Computed values

When a (001)-oriented surface of pyrite-type palladium diarsenide (thickness t = 11.9 Å) is calculated with PET-OMat-S (machine-learned potential), the surface formation energy is 0.68 J/m^2.
We ran CHGNet 0.3.0 (machine-learned potential) on a (001)-oriented surface of B20 cobalt monosilicide (P2_13, cubic) (thickness t = 6.6 Å) and found that its surface formation energy is 0.95 J/m^2.
When a (11-20)-oriented surface of O3-potassium chromium disulfide (thickness t = 5.4 Å) is calculated with GGA-PBEsol, the surface formation energy is 0.60 J/m^2.
When a (311)-oriented surface of face-centered cubic magnesium (thickness t = 6.8 Å) is calculated with WC (remark: doubtful: it includes the strain energy of another functional's geometry), the surface formation energy is 0.81 J/m^2. Experiment gives Mg (P63/mmc) a mean surface energy of 0.79 J/m².
When a (110)-oriented surface of β1-NiZn (P4/mmm, tetragonal) (thickness t = 5.7 Å) is calculated with LDA (remark: doubtful: it includes the strain energy of another functional's geometry), the surface formation energy is 2.62 J/m^2.
We ran GGA-PBEsol on a (11-20)-oriented surface of Bh-ordered CoPt (thickness t = 5.4 Å) and found that its surface formation energy is 2.43 J/m^2.
We ran GGA-PBE on a (100)-oriented surface of GeSiW (I4mm, tetragonal) (thickness t = 4.9 Å) and found that its surface formation energy is 2.04 J/m^2.
We ran LDA on a (10-10)-oriented surface of eta-MgZn2 (P6_3/mmc, hexagonal) (thickness t = 4.5 Å) (remark: doubtful: it includes the strain energy of another functional's geometry) and found that its surface formation energy is 1.35 J/m^2.
We ran PET-OMat-S (machine-learned potential) on a (010)-oriented surface of cotunnite-type calcium hydride (Pnma, orthorhombic) (thickness t = 8.9 Å) and found that its surface formation energy is 0.65 J/m^2.
We ran PET-OMAD-S (machine-learned potential) on a (001)-oriented surface of PtSn4 (Ccce, orthorhombic) (thickness t = 9.8 Å) and found that its surface formation energy is 0.77 J/m^2.
We ran MEAM (force field) on a (110)-oriented surface of B2 MnNi (thickness t = 10.3 Å) and found that its surface formation energy is 1.41 J/m^2.
When a (100)-oriented surface of tin dioxide (P4_2/nmc, tetragonal) (thickness t = 14.4 Å) is calculated with GGA-PBE, the surface formation energy is 0.81 J/m^2.
We ran AM05 on a (10-10)-oriented surface of wurtzite boron phosphide (P6_3mc, hexagonal) (thickness t = 8.3 Å) (remark: doubtful: it includes the strain energy of another functional's geometry) and found that its surface formation energy is 1.73 J/m^2.
When the (001) surface of Au3Cd2 (C2/m) (4.7 Å film) is calculated with PBEsol+D3(BJ) (remark: doubtful: it includes the strain energy of another functional's geometry), the surface formation energy is 1.52 J/m^2.
When a (100)-oriented surface of Co2Ge2La (I4/mmm, tetragonal) (thickness t = 8.0 Å) is calculated with PET-OMat-S (machine-learned potential), the surface formation energy is 1.28 J/m^2.
We ran PET-OMat-S+D3(BJ) (machine-learned potential) on a (11-20)-oriented surface of As2Ga3Sb (P3m1, trigonal) (thickness t = 8.4 Å) and found that its surface formation energy is 0.69 J/m^2.
When a (100)-oriented surface of CoFe (C2/m, monoclinic) (thickness t = 16.9 Å) is calculated with MEAM (force field), the surface formation energy is 2.42 J/m^2.
We ran r²SCAN on a (010)-oriented surface of C4HfNbTa2 (C2/m, monoclinic) (thickness t = 4.8 Å) and found that its surface formation energy is 3.69 J/m^2.
We ran GGA-PBE on a (010)-oriented surface of C4HfMo2Zr (C2/m, monoclinic) (thickness t = 6.3 Å) (remark: doubtful: it includes the strain energy of another functional's geometry) and found that its surface formation energy is 2.84 J/m^2.
When the (110) surface of Mo6C5 (C2/m) (13.3 Å film) is calculated with r²SCAN (remark: doubtful: it includes the strain energy of another functional's geometry), the surface formation energy is 1.95 J/m^2.
We ran GGA-PBEsol on a (010)-oriented surface of HZO (Pc, monoclinic) (thickness t = 5.2 Å) and found that its surface formation energy is 1.32 J/m^2.
We ran LDA on the (010) surface of ScAlN2 (Pna21) (3.4 Å film) (remark: doubtful: it includes the strain energy of another functional's geometry) and found that its surface formation energy is 1.93 J/m^2.
We ran WC on a (11-20)-oriented surface of C2ScV (R-3m, rhombohedral) (thickness t = 7.7 Å) (remark: doubtful: it includes the strain energy of another functional's geometry) and found that its surface formation energy is 2.90 J/m^2.
When a (311)-oriented surface of nickel (thickness t = 9.5 Å) is calculated with LDA (remark: doubtful: it includes the strain energy of another functional's geometry), the surface formation energy is 2.90 J/m^2. Experimentally, Ni (Fm-3m) has a mean surface energy of 2.28 J/m² (solid-vapor surface).